Calculated properties

Calculations on Be on Ga's site next to Si on Ga's site in zinc-blende GaAs (F-43m) (charge 0, atom: As with 1 Be at 2.34 Å, 1 Si at 2.39 Å and 2 Ga at 2.48 Å, 2.3 Å from the defect) with r2SCAN ΔSCF (remark: such values missed their lab check; one k-point can split like atoms by about 0.3 eV) yield an As 3d core-level binding energy shift from the defect-free crystal of 0.16 eV, an initial-state contribution to the As 3d core-level shift relative to the perfect crystal of 0.12 eV and a final-state contribution to the As 3d core-level shift relative to the perfect crystal of 0.04 eV.

With r2SCAN ΔSCF, we obtain for a vacancy of Al next to a vacancy of As in zinc-blende AlAs (F-43m) (charge 0, atom: As with 3 Al at 2.40 to 2.43 Å, 2.2 Å from the defect) (remark: such values missed their lab check; one k-point can split like atoms by about 0.3 eV) an As 3d core-level binding energy shift from the defect-free crystal of -0.98 eV, an initial-state contribution to the As 3d core-level shift relative to the perfect crystal of -0.92 eV and a final-state contribution to the As 3d core-level shift relative to the perfect crystal of -0.06 eV.

Calculations on Si on B's site next to a vacancy of B in cubic BAs (F-43m) (charge -2, atom: As with 3 B at 2.07 Å, 2.0 Å from the defect) with PBEsol ΔSCF on r2SCAN geometries (remark: such values missed their lab check; one k-point can split like atoms by about 0.3 eV) yield an As 3d core-level binding energy shift from the defect-free crystal of -2.04 eV.

With r2SCAN ΔSCF on HSE06 geometries, we obtain for an As atom (bonded to 2 Ga at 2.48 to 2.54 Å and 1 As at 2.48 Å; 0.0 Å from the defect's centre; 1.2 Å into the GaAs from the interface) at an As dangling bond (backed by two Ga and one As) (charge -1; 1.2 Å into the GaAs from the interface) in a stack of Al$_2$O$_3$ film on the As-terminated GaAs(001) substrate (remark: atoms' shifts narrowly missed their lab check; one small model of the interface) an As 3d binding energy shift referenced to the average in the interior of defect-free GaAs of -0.07 eV.